Calculations on La2Sc2O4SeS (Amm2) with HSE yield a mean interatomic distance between sulfur and its 21 nearest neighbouring atoms of 3.540 angstrom.